Relaxed structures from a DFT study of Ta(NtBu)(NEt2)3 adsorbed on bare TiN(111), ending in Ti

They can include metastable forms and reference structures, such as a clean host or a free molecule. Learned potentials proposed many of the starting structures, and made any amorphous part.

A slab (C16H39N61O19TaTi76, net moment 4.6 μB), relaxed in rev-vdW-DF2 with the first 76 atoms held:
212
Lattice="13.0385 0 0 -6.5193 11.2917 0 0 0 32.0448" pbc="T T F"
O 1.715 0.198 5.007
O 6.863 0.792 5.007
O 12.009 1.387 5.007
O 4.118 1.981 5.007
O 9.264 2.576 5.007
O 1.373 3.169 5.007
O 6.519 3.764 5.007
O -1.373 4.358 5.007
O 3.774 4.953 5.007
O 8.921 5.547 5.007
O 1.029 6.142 5.007
O 6.177 6.735 5.007
O -1.715 7.329 5.007
O 3.431 7.924 5.007
O -4.46 8.518 5.007
O 0.686 9.113 5.007
O 5.833 9.707 5.007
O -2.059 10.301 5.007
O 3.088 10.895 5.007
Ti 3.431 0.397 5.958
Ti 8.578 0.99 5.958
Ti 0.686 1.585 5.958
Ti 5.833 2.179 5.958
Ti 10.979 2.773 5.958
Ti 3.088 3.368 5.958
Ti 8.234 3.962 5.958
Ti 0.344 4.556 5.958
Ti 5.49 5.15 5.958
Ti -2.401 5.745 5.958
Ti 2.745 6.339 5.958
Ti 7.892 6.934 5.958
Ti 0 7.527 5.958
Ti 5.147 8.122 5.958
Ti -2.745 8.716 5.958
Ti 2.401 9.311 5.958
Ti -5.49 9.905 5.958
Ti -0.344 10.5 5.958
Ti 4.804 11.094 5.958
N 0 0 7.18
N 5.147 0.595 7.18
N 10.293 1.189 7.18
N 2.401 1.782 7.18
N 7.549 2.377 7.18
N -0.344 2.971 7.18
N 4.804 3.566 7.18
N 9.951 4.16 7.18
N 2.059 4.755 7.18
N 7.205 5.348 7.18
N -0.686 5.943 7.18
N 4.46 6.537 7.18
N -3.431 7.132 7.18
N 1.715 7.726 7.18
N 6.863 8.321 7.18
N -1.029 8.915 7.18
N 4.118 9.508 7.18
N -3.774 10.103 7.18
N 1.373 10.697 7.18
Ti 1.715 0.198 8.401
Ti 6.863 0.792 8.401
Ti 12.009 1.387 8.401
Ti 4.118 1.981 8.401
Ti 9.264 2.576 8.401
Ti 1.373 3.169 8.401
Ti 6.519 3.764 8.401
Ti -1.373 4.358 8.401
Ti 3.774 4.953 8.401
Ti 8.921 5.547 8.401
Ti 1.029 6.142 8.401
Ti 6.177 6.735 8.401
Ti -1.715 7.329 8.401
Ti 3.431 7.924 8.401
Ti -4.46 8.518 8.401
Ti 0.686 9.113 8.401
Ti 5.833 9.707 8.401
Ti -2.059 10.301 8.401
Ti 3.088 10.895 8.401
N 3.428 0.399 9.637
N 8.582 0.993 9.638
N 0.681 1.588 9.645
N 5.835 2.179 9.632
N 10.979 2.775 9.65
N 3.087 3.363 9.636
N 8.24 3.963 9.639
N 0.34 4.552 9.637
N 5.494 5.152 9.635
N -2.403 5.739 9.637
N 2.748 6.339 9.632
N 7.891 6.934 9.635
N -0.001 7.529 9.633
N 5.146 8.126 9.638
N -2.747 8.717 9.636
N 2.408 9.313 9.634
N -5.491 9.908 9.632
N -0.347 10.499 9.635
N 4.803 11.1 9.645
Ti 5.143 0.598 10.873
Ti 10.286 1.194 10.893
Ti 2.39 1.78 10.891
Ti 7.551 2.38 10.881
Ti -0.345 2.978 10.893
Ti 4.807 3.566 10.864
Ti 9.957 4.153 10.902
Ti 2.059 4.753 10.859
Ti 7.214 5.346 10.88
Ti -0.686 5.943 10.877
Ti 4.462 6.541 10.876
Ti -3.433 7.129 10.872
Ti 1.717 7.725 10.863
Ti 6.859 8.328 10.876
Ti -1.031 8.913 10.872
Ti 4.126 9.52 10.89
Ti -3.78 10.107 10.877
Ti 1.373 10.698 10.859
Ti -6.513 11.287 10.88
N 1.714 0.203 12.133
N 6.849 0.787 12.085
N 12 1.398 12.083
N 4.115 1.98 12.096
N 9.269 2.579 12.139
N 1.374 3.173 12.138
N 6.522 3.765 12.106
N -1.374 4.356 12.133
N 3.776 4.951 12.086
N 8.924 5.543 12.111
N 1.036 6.15 12.085
N 6.178 6.733 12.101
N -1.711 7.329 12.102
N 3.433 7.925 12.093
N -4.458 8.517 12.093
N 0.689 9.112 12.088
N 5.828 9.708 12.136
N -2.06 10.301 12.098
N 3.08 10.894 12.133
Ti 3.449 0.383 13.233
Ti 8.544 0.978 13.191
Ti 5.829 2.181 13.191
Ti 3.117 3.376 13.187
Ti 8.222 3.971 13.243
Ti 0.361 4.584 13.189
Ti 5.482 5.143 13.205
Ti -2.405 5.77 13.216
Ti 2.747 6.345 13.185
Ti 7.894 6.945 13.192
Ti 0.015 7.536 13.204
Ti 5.153 8.096 13.234
Ti -2.745 8.712 13.201
Ti 2.393 9.285 13.19
Ti -5.491 9.906 13.19
Ti -0.346 10.493 13.194
Ti 0.644 1.569 13.275
Ti 10.991 2.765 13.323
Ti 4.824 11.132 13.263
H 1.671 4.315 14.813
H 1.853 10.995 14.798
H 5.811 9.165 15.047
H -0.146 4.016 15.139
H 8.649 4.782 15.087
H -4.18 11.259 15.148
H 3.944 0.928 15.167
H 9.211 1.345 15.15
H -1.712 5.393 15.189
H 4.582 7.764 15.225
N 1.033 2.299 15.389
N 3.966 10.991 15.365
C 9.144 0.28 15.482
N 10.95 2.817 15.461
H 8.272 3.01 15.489
C 0.885 3.757 15.488
C 2.994 0.67 15.728
Ta 12.101 1.232 15.667
C 5.025 8.69 15.7
H 2.953 9.187 15.826
C 8.735 3.947 15.851
H 3.002 2.771 16.011
C 2.275 1.938 16.145
C 3.932 9.672 16.069
C -2.204 5.217 16.183
C 10.207 3.811 16.291
H -2.939 6.012 16.375
H 3.361 0.081 16.579
H 5.588 8.299 16.554
H -5.461 9.934 16.571
H 8.097 4.323 16.667
H 0.886 5.507 16.728
C 8.448 0.256 16.843
H 7.576 0.926 16.806
C 1.077 4.43 16.846
H -1.369 5.353 16.884
H 1.564 10.541 17.098
N 12.834 0.159 17.25
H 2.043 1.898 17.225
H 2.102 4.316 17.227
H 3.926 9.838 17.163
C -5.715 10.428 17.524
H 9.122 0.592 17.644
H 0.378 4.025 17.593
C 10.206 3.473 17.794
H -4.776 10.898 17.882
H 9.654 2.546 18.002
H 11.334 1.321 18.099
H -1.805 3.381 18.174
C 12.146 0.648 18.439
H 9.717 4.283 18.357
H 5.944 8.936 18.378
H 7.673 8.546 18.525
C 6.939 9.365 18.562
H 0.458 2.277 18.969
H 5.099 11.115 18.961
C -0.022 1.408 19.443
H 6.942 9.765 19.586
H 0.775 0.768 19.85
H -0.629 1.766 20.288

A slab (C16H39N61O19TaTi76, net moment 6.1 μB), relaxed in vdW-DF2 with the first 76 atoms held:
212
Lattice="13.3432 0 0 -6.6716 11.5556 0 0 0 32.7936" pbc="T T F"
O 1.756 0.203 5.124
O 7.023 0.811 5.124
O 12.289 1.419 5.124
O 4.214 2.027 5.124
O 9.48 2.636 5.124
O 1.405 3.243 5.124
O 6.671 3.852 5.124
O -1.405 4.46 5.124
O 3.862 5.069 5.124
O 9.13 5.676 5.124
O 1.054 6.285 5.124
O 6.321 6.893 5.124
O -1.756 7.5 5.124
O 3.511 8.109 5.124
O -4.564 8.717 5.124
O 0.702 9.326 5.124
O 5.97 9.933 5.124
O -2.107 10.542 5.124
O 3.16 11.15 5.124
Ti 3.511 0.406 6.098
Ti 8.778 1.014 6.098
Ti 0.702 1.622 6.098
Ti 5.97 2.23 6.098
Ti 11.236 2.838 6.098
Ti 3.16 3.446 6.098
Ti 8.427 4.055 6.098
Ti 0.351 4.663 6.098
Ti 5.618 5.271 6.098
Ti -2.457 5.879 6.098
Ti 2.809 6.487 6.098
Ti 8.076 7.096 6.098
Ti 0 7.703 6.098
Ti 5.267 8.312 6.098
Ti -2.809 8.92 6.098
Ti 2.458 9.529 6.098
Ti -5.618 10.136 6.098
Ti -0.352 10.745 6.098
Ti 4.916 11.353 6.098
N 0 0 7.348
N 5.268 0.609 7.348
N 10.534 1.216 7.348
N 2.458 1.824 7.348
N 7.725 2.433 7.348
N -0.352 3.041 7.348
N 4.916 3.649 7.348
N 10.183 4.257 7.348
N 2.107 4.866 7.348
N 7.373 5.473 7.348
N -0.702 6.082 7.348
N 4.564 6.69 7.348
N -3.511 7.299 7.348
N 1.756 7.906 7.348
N 7.023 8.515 7.348
N -1.054 9.123 7.348
N 4.214 9.73 7.348
N -3.862 10.339 7.348
N 1.405 10.947 7.348
Ti 1.756 0.203 8.597
Ti 7.023 0.811 8.597
Ti 12.289 1.419 8.597
Ti 4.214 2.027 8.597
Ti 9.48 2.636 8.597
Ti 1.405 3.243 8.597
Ti 6.671 3.852 8.597
Ti -1.405 4.46 8.597
Ti 3.862 5.069 8.597
Ti 9.13 5.676 8.597
Ti 1.054 6.285 8.597
Ti 6.321 6.893 8.597
Ti -1.756 7.5 8.597
Ti 3.511 8.109 8.597
Ti -4.564 8.717 8.597
Ti 0.702 9.326 8.597
Ti 5.97 9.933 8.597
Ti -2.107 10.542 8.597
Ti 3.16 11.15 8.597
N 5.973 2.23 9.849
N 3.507 0.41 9.861
N 8.79 1.016 9.864
N 0.695 1.623 9.876
N 11.238 2.836 9.879
N 3.157 3.44 9.857
N 8.436 4.056 9.86
N 0.345 4.652 9.863
N 5.622 5.272 9.852
N -2.459 5.871 9.86
N 2.811 6.485 9.85
N 8.076 7.098 9.853
N -0.003 7.703 9.851
N 5.266 8.319 9.859
N -2.811 8.921 9.855
N 2.465 9.531 9.855
N -5.621 10.144 9.856
N -0.352 10.745 9.854
N 4.917 11.362 9.875
Ti 5.265 0.616 11.122
Ti 2.436 1.822 11.149
Ti 7.727 2.435 11.121
Ti 4.922 3.651 11.105
Ti 2.101 4.861 11.106
Ti 7.382 5.476 11.121
Ti -0.704 6.083 11.123
Ti 4.566 6.694 11.121
Ti -3.514 7.296 11.119
Ti 1.754 7.9 11.106
Ti 7.023 8.524 11.121
Ti -1.054 9.122 11.119
Ti 4.225 9.755 11.144
Ti -3.868 10.343 11.124
Ti 1.41 10.954 11.107
Ti 10.535 1.219 11.169
Ti -0.352 3.04 11.167
Ti 10.2 4.238 11.161
Ti -6.665 11.548 11.153
N 1.754 0.211 12.427
N 7.013 0.806 12.362
N 12.283 1.426 12.397
N 4.214 2.025 12.372
N 9.487 2.634 12.427
N 1.404 3.244 12.45
N 6.676 3.855 12.371
N -1.404 4.454 12.426
N 3.867 5.071 12.357
N 9.134 5.674 12.381
N 1.058 6.292 12.363
N 6.322 6.892 12.374
N -1.755 7.501 12.375
N 3.516 8.11 12.364
N -4.561 8.715 12.37
N 0.7 9.325 12.358
N 5.962 9.938 12.425
N -2.107 10.542 12.37
N 3.158 11.151 12.449
Ti 3.54 0.384 13.528
Ti 8.735 1.02 13.497
Ti 5.975 2.237 13.496
Ti 3.213 3.465 13.469
Ti 8.406 4.072 13.52
Ti 0.358 4.704 13.491
Ti 5.616 5.258 13.513
Ti -2.464 5.908 13.519
Ti 2.814 6.499 13.489
Ti 8.078 7.104 13.501
Ti 0.011 7.712 13.511
Ti 5.282 8.28 13.518
Ti -2.81 8.915 13.508
Ti 2.434 9.481 13.47
Ti -5.614 10.131 13.495
Ti -0.36 10.734 13.495
Ti 0.654 1.597 13.639
Ti 4.952 11.39 13.631
Ti 11.24 2.84 13.709
H 1.739 4.337 15.29
H 2.007 11.167 15.31
H 3.921 1.047 15.508
H -0.043 4.11 15.548
H 4.698 8.214 15.524
H 9.396 1.259 15.566
H 8.712 4.299 15.724
H -2.753 5.68 15.688
N 1.077 2.346 15.839
H -4.189 11.509 15.756
N 11.233 2.854 15.913
C 0.954 3.834 15.932
N 4.101 11.242 15.867
C 9.379 0.225 15.951
H 6.099 9.285 15.99
Ta 12.398 1.254 16.129
C 3.103 0.738 16.198
C 5.134 8.888 16.296
C 2.317 1.976 16.638
H 3.02 2.818 16.581
C -2.347 5.289 16.635
H -1.271 5.416 16.648
H 3.118 9.482 16.566
H 8.556 2.832 16.725
C 8.996 3.822 16.676
C 4.106 9.954 16.671
C 10.536 3.823 16.856
H -5.576 10.348 16.917
H 3.638 0.287 17.038
H 5.3 8.204 17.132
H 7.741 0.805 17.234
H 0.894 5.58 17.202
C 8.689 0.271 17.334
C 1.106 4.514 17.312
H 8.523 4.446 17.442
H -2.78 5.942 17.399
H 2.039 1.872 17.691
H 2.12 4.42 17.703
H 4.226 10.203 17.731
H 1.793 10.828 17.709
N 13.154 0.205 17.789
C -5.776 10.746 17.914
H 0.414 4.095 18.044
H 9.305 0.788 18.072
H -4.845 11.224 18.247
C 10.805 3.488 18.35
H 10.331 2.547 18.628
H -1.471 3.425 18.561
H 8.074 8.797 18.692
H 6.336 9.104 18.733
H 11.678 1.162 18.93
C 7.314 9.561 18.878
H 10.384 4.265 18.994
C 12.571 0.563 19.103
H 0.503 2.277 19.59
H 5.545 11.218 19.623
H 7.396 9.859 19.924
C 0.171 1.343 20.049
H 1.059 0.759 20.301
H -0.346 1.585 20.982

A slab (C16H39N61O19TaTi76), relaxed in rev-vdW-DF2 with the first 76 atoms held:
212
Lattice="13.0385 0 0 -6.5193 11.2917 0 0 0 32.0448" pbc="T T F"
O 1.715 0.198 5.007
O 6.863 0.792 5.007
O 12.009 1.387 5.007
O 4.118 1.981 5.007
O 9.264 2.576 5.007
O 1.373 3.169 5.007
O 6.519 3.764 5.007
O -1.373 4.358 5.007
O 3.774 4.953 5.007
O 8.921 5.547 5.007
O 1.029 6.142 5.007
O 6.177 6.735 5.007
O -1.715 7.329 5.007
O 3.431 7.924 5.007
O -4.46 8.518 5.007
O 0.686 9.113 5.007
O 5.833 9.707 5.007
O -2.059 10.301 5.007
O 3.088 10.895 5.007
Ti 3.431 0.397 5.958
Ti 8.578 0.99 5.958
Ti 0.686 1.585 5.958
Ti 5.833 2.179 5.958
Ti 10.979 2.773 5.958
Ti 3.088 3.368 5.958
Ti 8.234 3.962 5.958
Ti 0.344 4.556 5.958
Ti 5.49 5.15 5.958
Ti -2.401 5.745 5.958
Ti 2.745 6.339 5.958
Ti 7.892 6.934 5.958
Ti 0 7.527 5.958
Ti 5.147 8.122 5.958
Ti -2.745 8.716 5.958
Ti 2.401 9.311 5.958
Ti -5.49 9.905 5.958
Ti -0.344 10.5 5.958
Ti 4.804 11.094 5.958
N 0 0 7.18
N 5.147 0.595 7.18
N 10.293 1.189 7.18
N 2.401 1.782 7.18
N 7.549 2.377 7.18
N -0.344 2.971 7.18
N 4.804 3.566 7.18
N 9.951 4.16 7.18
N 2.059 4.755 7.18
N 7.205 5.348 7.18
N -0.686 5.943 7.18
N 4.46 6.537 7.18
N -3.431 7.132 7.18
N 1.715 7.726 7.18
N 6.863 8.321 7.18
N -1.029 8.915 7.18
N 4.118 9.508 7.18
N -3.774 10.103 7.18
N 1.373 10.697 7.18
Ti 1.715 0.198 8.401
Ti 6.863 0.792 8.401
Ti 12.009 1.387 8.401
Ti 4.118 1.981 8.401
Ti 9.264 2.576 8.401
Ti 1.373 3.169 8.401
Ti 6.519 3.764 8.401
Ti -1.373 4.358 8.401
Ti 3.774 4.953 8.401
Ti 8.921 5.547 8.401
Ti 1.029 6.142 8.401
Ti 6.177 6.735 8.401
Ti -1.715 7.329 8.401
Ti 3.431 7.924 8.401
Ti -4.46 8.518 8.401
Ti 0.686 9.113 8.401
Ti 5.833 9.707 8.401
Ti -2.059 10.301 8.401
Ti 3.088 10.895 8.401
N 3.431 0.399 9.633
N 8.578 0.989 9.641
N 0.683 1.583 9.636
N 5.836 2.184 9.636
N 10.976 2.773 9.635
N 3.087 3.367 9.637
N 8.233 3.966 9.636
N 0.338 4.555 9.633
N 5.49 5.153 9.636
N -2.403 5.745 9.638
N 2.748 6.338 9.642
N 7.887 6.943 9.644
N 0.007 7.526 9.637
N 5.15 8.126 9.647
N -2.743 8.719 9.636
N 2.406 9.306 9.645
N -5.492 9.907 9.641
N -0.337 10.5 9.637
N 4.801 11.09 9.643
Ti 5.152 0.602 10.863
Ti 10.285 1.189 10.88
Ti 2.389 1.786 10.867
Ti 7.554 2.385 10.876
Ti -0.35 2.97 10.873
Ti 4.809 3.557 10.873
Ti 9.946 4.159 10.881
Ti 2.043 4.749 10.88
Ti 7.209 5.36 10.876
Ti -0.687 5.945 10.875
Ti 4.453 6.565 10.874
Ti -3.429 7.13 10.871
Ti 1.721 7.72 10.895
Ti 6.864 8.337 10.885
Ti -1.019 8.917 10.869
Ti 4.115 9.501 10.894
Ti -3.782 10.12 10.875
Ti 1.383 10.687 10.887
Ti -6.512 11.289 10.882
N 3.771 4.944 12.035
N 1.705 0.191 12.134
N 6.864 0.796 12.109
N 11.999 1.379 12.099
N 4.105 1.99 12.08
N 9.266 2.573 12.106
N 1.367 3.176 12.108
N 6.518 3.782 12.084
N -1.381 4.363 12.11
N 8.921 5.573 12.102
N 1.044 6.138 12.127
N 6.182 6.741 12.09
N -1.71 7.327 12.102
N 3.436 7.915 12.145
N -4.432 8.524 12.082
N 0.705 9.099 12.12
N 5.82 9.707 12.124
N -2.052 10.298 12.082
N 3.074 10.899 12.123
Ti 3.478 0.409 13.159
Ti 8.566 1.025 13.228
Ti 0.684 1.597 13.175
Ti 5.848 2.186 13.236
Ti 10.987 2.776 13.21
Ti 3.096 3.377 13.246
Ti 8.212 3.968 13.188
Ti 0.332 4.56 13.2
Ti -2.417 5.752 13.205
Ti 2.812 6.277 13.243
Ti 0.006 7.52 13.207
Ti -2.728 8.712 13.179
Ti 2.418 9.3 13.222
Ti -0.356 10.502 13.203
Ti 4.772 11.107 13.201
Ti 5.46 5.134 13.253
Ti 7.849 6.977 13.261
Ti 5.21 8.069 13.298
Ti -5.503 9.813 13.255
H 5.155 0.57 14.213
H 7.289 5.45 14.21
H -6.172 11.204 14.62
N 6.677 8.331 14.921
H -4.411 10.348 14.908
C 7.243 2.833 14.952
C 3.867 4.628 15.006
H 5.06 2.504 15.1
H 2.696 2.658 15.096
H 7.972 3.653 15.223
N 5.341 4.568 15.279
H 3.502 5.617 15.344
C -5.43 10.655 15.358
H 7.623 1.965 15.532
C 5.856 3.207 15.529
H 4.835 10.179 15.633
C 3.024 3.583 15.717
H -3.801 6.788 15.695
Ta 6.067 6.486 15.839
H 3.176 7.53 15.836
C 6.874 9.464 15.974
H 1.34 0.138 16.092
H 2.084 4.022 16.074
H 9.567 5.112 16.096
C 9.149 6.053 16.519
C 5.533 9.994 16.478
H 5.806 2.944 16.608
H 3.549 3.11 16.566
N 7.722 5.887 16.811
H -4.293 8.744 16.799
C 3.247 7.285 16.915
H 5.671 10.938 17.028
H 2.654 6.36 17.064
H 5.051 9.263 17.131
N 4.675 7.007 17.212
C 7.751 9.041 17.157
H -2.014 6.752 17.284
H 1.536 8.508 17.268
H 7.885 3.05 17.373
H 3.045 9.385 17.546
C -3.009 6.507 17.686
H 7.319 8.208 17.726
C 2.553 8.413 17.68
H -5.169 9.893 17.846
C 7.465 5.101 18.034
H 9.282 3.863 18.09
H 6.381 4.905 18.1
C 8.192 3.757 18.15
H -3.403 7.403 18.184
H -2.876 5.729 18.45
C 4.942 7.03 18.656
H 6.023 6.946 18.828
H 2.458 8.212 18.757
H 7.722 5.712 18.924
H 4.462 4.935 19.041
H 7.952 3.313 19.129
H 4.657 8.017 19.068
C 4.216 5.932 19.438
H 3.125 6.049 19.387
H 4.51 5.963 20.499

A slab (C16H39N61O19TaTi76, net moment 2.2 μB), relaxed in vdW-DF2 with the first 76 atoms held:
212
Lattice="13.3432 0 0 -6.6716 11.5556 0 0 0 32.7936" pbc="T T F"
O 1.756 0.203 5.124
O 7.023 0.811 5.124
O 12.289 1.419 5.124
O 4.214 2.027 5.124
O 9.48 2.636 5.124
O 1.405 3.243 5.124
O 6.671 3.852 5.124
O -1.405 4.46 5.124
O 3.862 5.069 5.124
O 9.13 5.676 5.124
O 1.054 6.285 5.124
O 6.321 6.893 5.124
O -1.756 7.5 5.124
O 3.511 8.109 5.124
O -4.564 8.717 5.124
O 0.702 9.326 5.124
O 5.97 9.933 5.124
O -2.107 10.542 5.124
O 3.16 11.15 5.124
Ti 3.511 0.406 6.098
Ti 8.778 1.014 6.098
Ti 0.702 1.622 6.098
Ti 5.97 2.23 6.098
Ti 11.236 2.838 6.098
Ti 3.16 3.446 6.098
Ti 8.427 4.055 6.098
Ti 0.351 4.663 6.098
Ti 5.618 5.271 6.098
Ti -2.457 5.879 6.098
Ti 2.809 6.487 6.098
Ti 8.076 7.096 6.098
Ti 0 7.703 6.098
Ti 5.267 8.312 6.098
Ti -2.809 8.92 6.098
Ti 2.458 9.529 6.098
Ti -5.618 10.136 6.098
Ti -0.352 10.745 6.098
Ti 4.916 11.353 6.098
N 0 0 7.348
N 5.268 0.609 7.348
N 10.534 1.216 7.348
N 2.458 1.824 7.348
N 7.725 2.433 7.348
N -0.352 3.041 7.348
N 4.916 3.649 7.348
N 10.183 4.257 7.348
N 2.107 4.866 7.348
N 7.373 5.473 7.348
N -0.702 6.082 7.348
N 4.564 6.69 7.348
N -3.511 7.299 7.348
N 1.756 7.906 7.348
N 7.023 8.515 7.348
N -1.054 9.123 7.348
N 4.214 9.73 7.348
N -3.862 10.339 7.348
N 1.405 10.947 7.348
Ti 1.756 0.203 8.597
Ti 7.023 0.811 8.597
Ti 12.289 1.419 8.597
Ti 4.214 2.027 8.597
Ti 9.48 2.636 8.597
Ti 1.405 3.243 8.597
Ti 6.671 3.852 8.597
Ti -1.405 4.46 8.597
Ti 3.862 5.069 8.597
Ti 9.13 5.676 8.597
Ti 1.054 6.285 8.597
Ti 6.321 6.893 8.597
Ti -1.756 7.5 8.597
Ti 3.511 8.109 8.597
Ti -4.564 8.717 8.597
Ti 0.702 9.326 8.597
Ti 5.97 9.933 8.597
Ti -2.107 10.542 8.597
Ti 3.16 11.15 8.597
N 3.514 0.407 9.853
N 8.779 1.011 9.859
N 0.701 1.621 9.854
N 5.972 2.237 9.861
N 11.23 2.838 9.854
N 3.162 3.447 9.858
N 8.421 4.057 9.861
N 0.346 4.663 9.85
N 5.614 5.275 9.866
N -2.465 5.881 9.857
N 2.818 6.49 9.867
N 8.067 7.101 9.868
N 0.006 7.703 9.855
N 5.27 8.312 9.88
N -2.808 8.923 9.854
N 2.469 9.523 9.869
N -5.622 10.134 9.863
N -0.343 10.744 9.856
N 4.915 11.345 9.866
Ti 0.003 0.006 11.123
Ti 5.278 0.613 11.105
Ti 10.532 1.216 11.123
Ti 2.458 1.826 11.121
Ti 7.735 2.437 11.129
Ti -0.36 3.041 11.114
Ti 4.916 3.644 11.134
Ti 10.168 4.258 11.135
Ti 2.093 4.864 11.121
Ti 7.365 5.462 11.129
Ti -0.706 6.086 11.116
Ti -3.522 7.311 11.111
Ti 1.748 7.901 11.129
Ti -1.042 9.124 11.124
Ti -3.867 10.347 11.125
Ti 1.412 10.942 11.132
Ti 4.57 6.725 11.161
Ti 7.018 8.533 11.17
Ti 4.233 9.713 11.169
N 3.861 5.06 12.327
N 1.75 0.21 12.376
N 7.029 0.81 12.393
N 12.286 1.42 12.382
N 4.203 2.037 12.368
N 9.479 2.63 12.387
N 1.396 3.248 12.373
N 6.659 3.87 12.384
N -1.414 4.462 12.374
N 9.13 5.683 12.37
N 1.06 6.281 12.389
N 6.321 6.901 12.408
N -1.752 7.5 12.378
N 3.512 8.101 12.419
N -4.556 8.736 12.379
N 0.717 9.309 12.39
N -2.1 10.537 12.374
N 3.161 11.143 12.398
N 5.976 9.939 12.47
Ti 3.55 0.42 13.473
Ti 8.798 1.01 13.508
Ti 0.707 1.645 13.475
Ti 5.998 2.215 13.505
Ti 11.232 2.846 13.509
Ti 3.15 3.467 13.544
Ti 8.384 4.046 13.543
Ti 0.328 4.67 13.492
Ti -2.463 5.876 13.501
Ti 2.847 6.431 13.536
Ti 8.084 7.061 13.502
Ti 0.012 7.69 13.516
Ti -2.799 8.9 13.492
Ti 2.463 9.5 13.513
Ti -5.571 10.139 13.517
Ti -0.354 10.734 13.514
Ti 4.889 11.384 13.521
Ti 5.572 5.282 13.626
Ti 5.313 8.278 13.793
H 7.454 5.529 14.449
H 5.269 0.598 14.501
C 7.245 2.975 15.401
C 3.83 4.712 15.376
H -5.75 10.943 15.48
H 8.056 3.697 15.644
H 3.431 5.703 15.642
H 5.374 11.549 15.57
H 2.787 2.74 15.66
N 5.324 4.745 15.674
N 5.933 8.633 15.738
H 7.567 2.065 15.93
H 5.196 2.656 16.032
C 5.942 3.449 16.145
H 8.697 7.517 16.104
C 3.002 3.7 16.196
H 2.772 7.516 16.333
H 4.091 10.512 16.318
H 2.031 4.128 16.445
C -5.789 10.396 16.446
C 5.092 10.921 16.441
Ta 5.7 6.727 16.484
H -5.01 9.641 16.486
H 9.437 6.036 16.643
C 6.145 9.816 16.693
C 8.822 6.877 16.985
H 3.505 3.397 17.12
H 6.136 3.505 17.226
H -5.546 11.183 17.169
H 11.746 0.094 17.258
N 7.478 6.391 17.388
C 2.77 7.309 17.407
H 2.095 6.453 17.549
H -2.832 8.062 17.613
H 1.21 8.777 17.622
H 8.436 3.745 17.763
N 4.162 6.935 17.807
H 2.811 9.42 17.996
C -3.749 7.67 18.061
C 2.165 8.546 18.103
C 6.059 9.474 18.216
H -4.331 8.512 18.44
H 6.72 8.652 18.491
H 5.043 9.221 18.509
C 8.539 4.399 18.628
H 9.56 4.779 18.643
C 7.494 5.537 18.614
H 6.504 5.085 18.729
H 6.366 10.353 18.789
H -3.464 7.044 18.909
H 1.973 8.383 19.165
H 4.165 4.511 19.253
C 4.298 6.694 19.267
H 8.392 3.799 19.53
H 2.612 5.311 19.518
H 7.646 6.169 19.501
H 5.354 6.716 19.535
C 3.68 5.361 19.741
H 3.839 7.519 19.822
H 3.804 5.252 20.823
